ωB97M-V//ωB97X-D3(BJ) gives the gas-phase dissociative electron attachment e⁻ + SbMe2(NEt2) → SbMe(NEt2)⁻ + CH3 (remark: not checked against measurements) a thermochemical threshold at 0 K of 1.48 eV.
ωB97M-V//ωB97X-D3(BJ) predicts that the gas-phase dissociative ionization e⁻ + Ti(CH2Ph)Cl3 → TiCl3 + CH2Ph⁺ + 2 e⁻ (remark: not checked against measurements) has a thermochemical threshold at 0 K of 8.87 eV.
B2GP-PLYP-D3(BJ)//ωB97X-D3(BJ) predicts that the gas-phase dissociative ionization e⁻ + MgCl(NMe2) → MgCl + NMe2⁺ (rearranged) + 2 e⁻ (remark: not checked against measurements) has a thermochemical threshold at 0 K of 8.56 eV.
B2GP-PLYP-D3(BJ)//ωB97X-D3(BJ) gives the EI channel yielding rearranged [N(Si(CH3)3)2]⁺ and neutral HfCl3 from gas-phase HfCl3(N(Si(CH3)3)2), with 2 electrons outgoing (hmds: bis(trimethylsilyl)amido) (remark: not checked against measurements) a thermochemical threshold at 0 K of 10.83 eV.
r²SCAN-D4//ωB97X-D3(BJ) predicts that the gas-phase dissociative ionization e⁻ + La(NH2)(NEtMe)2 → La(NEtMe)2⁺ (rearranged) + NH2 + 2 e⁻ (remark: not checked against measurements) has a thermochemical threshold at 0 K of 8.27 eV.
PBE0-D3(BJ)//ωB97X-D3(BJ) gives the gas-phase dissociative electron attachment e⁻ + FeCpMe(CO)2 → FeCp(CO)2⁻ + CH3 (remark: not checked against measurements; the double hybrid and the other functionals disagree) a thermochemical threshold at 0 K of 0.56 eV.
CCSD(T)//ωB97X-D3(BJ) predicts that the gas-phase dissociative electron attachment e⁻ + TaCl4(SMe) → TaCl3(SMe)⁻ + Cl (remark: not checked against measurements) has a thermochemical threshold at 0 K of 2.11 eV.
CCSD(T)//ωB97X-D3(BJ) predicts that the gas-phase ion-pair formation e⁻ + FeCl(CO)3 → Fe(CO)3⁺ + Cl⁻ + e⁻ (remark: not checked against measurements; some of this molecule's thresholds have a large triples correction; a ground state's spin is unsure) has a thermochemical threshold at 0 K of 7.24 eV.
CCSD(T)//ωB97X-D3(BJ) gives the gas-phase dissociative ionization e⁻ + CoCl2(NCMe) → CoCl2 + MeCN⁺ + 2 e⁻ (NCMe: acetonitrile) (remark: not checked against measurements) a thermochemical threshold at 0 K of 13.07 eV.
PBE0-D3(BJ)//ωB97X-D3(BJ) gives the gas-phase dissociative electron attachment e⁻ + Mg(EtCp)(NH2) → Mg(NH2)⁻ + EtCp (remark: not checked against measurements) a thermochemical threshold at 0 K of 2.36 eV.
PBE0-D3(BJ)//ωB97X-D3(BJ) gives the gas-phase ion-pair formation e⁻ + SiCl(NMe2) → SiCl⁻ + NMe2⁺ (rearranged) + e⁻ (remark: not checked against measurements) a thermochemical threshold at 0 K of 8.48 eV.
r²SCAN-D4//ωB97X-D3(BJ) predicts that the gas-phase dissociative electron attachment e⁻ + SeCl(OtBu) → Se(OtBu)⁻ + Cl (remark: not checked against measurements) has a thermochemical threshold at 0 K of 0.97 eV.
r²SCAN-D4//ωB97X-D3(BJ) gives the gas-phase ion-pair formation e⁻ + TiCl3(hmds) → TiCl3⁻ + hmds⁺ (rearranged) + e⁻ (hmds: bis(trimethylsilyl)amido) (remark: not checked against measurements) a thermochemical threshold at 0 K of 7.72 eV.
ωB97M-V//ωB97X-D3(BJ) gives the gas-phase dissociative electron attachment e⁻ + La(OH)(OiPr)2 → La(OiPr)2⁻ + OH (remark: not checked against measurements) a thermochemical threshold at 0 K of 4.53 eV.
ωB97M-V//ωB97X-D3(BJ) predicts that the gas-phase ion-pair formation e⁻ + TiCl3(dmae) → TiCl2(dmae)⁺ + Cl⁻ + e⁻ (dmae: 2-dimethylaminoethoxo) (remark: not checked against measurements) has a thermochemical threshold at 0 K of 6.61 eV.
B2GP-PLYP-D3(BJ)//ωB97X-D3(BJ) gives the gas-phase dissociative ionization e⁻ + LaPhCl2 → LaCl2 + Ph⁺ + 2 e⁻ (remark: not checked against measurements) a thermochemical threshold at 0 K of 11.59 eV.
ωB97M-V//ωB97X-D3(BJ) gives the gas-phase dissociative ionization e⁻ + InCp3 → InCp2 + Cp⁺ + 2 e⁻ (remark: not checked against measurements) a thermochemical threshold at 0 K of 10.42 eV.
PBE0-D3(BJ)//ωB97X-D3(BJ) gives the gas-phase dissociative ionization e⁻ + S(NMe2)2 → S(NMe2) + NMe2⁺ (rearranged) + 2 e⁻ (remark: not checked against measurements) a thermochemical threshold at 0 K of 7.85 eV.
PBE0-D3(BJ)//ωB97X-D3(BJ) gives the gas-phase dissociative ionization e⁻ + FeCp(SiH3)(CO) → Fe(SiH3)(CO)⁺ (rearranged) + Cp + 2 e⁻ (remark: not checked against measurements; a ground state's spin is unsure) a thermochemical threshold at 0 K of 10.76 eV.
B2GP-PLYP-D3(BJ)//ωB97X-D3(BJ) gives the gas-phase dissociative ionization e⁻ + Cu(acac)(C2Me2) → Cu(C2Me2) + acac⁺ (rearranged) + 2 e⁻ (C2Me2: 2-butyne, acac: acetylacetonato) (remark: not checked against measurements) a thermochemical threshold at 0 K of 13.15 eV.
r²SCAN-D4//ωB97X-D3(BJ) predicts that the gas-phase dissociative electron attachment e⁻ + SiCl3(hmds) → SiCl3 + hmds⁻ (hmds: bis(trimethylsilyl)amido) (remark: not checked against measurements) has a thermochemical threshold at 0 K of 1.97 eV.
CCSD(T)//ωB97X-D3(BJ) predicts that the gas-phase dissociative ionization e⁻ + GaBr3(NCMe) → GaBr2(NCMe) + Br⁺ + 2 e⁻ (NCMe: acetonitrile) (remark: not checked against measurements) has a thermochemical threshold at 0 K of 15.48 eV.
r²SCAN-D4//ωB97X-D3(BJ) predicts that the gas-phase dissociative ionization e⁻ + SeMe(OSiMe3) → SeMe⁺ + OSiMe3 + 2 e⁻ (remark: not checked against measurements) has a thermochemical threshold at 0 K of 11.43 eV.
ωB97M-V//ωB97X-D3(BJ) predicts that the gas-phase electron-impact process Fe(CO)3·thf + e⁻ → Fe(CO)3 + thf⁺ + 2 e⁻ (thf: tetrahydrofuran) (remark: not checked against measurements) has a thermochemical threshold at 0 K of 10.23 eV.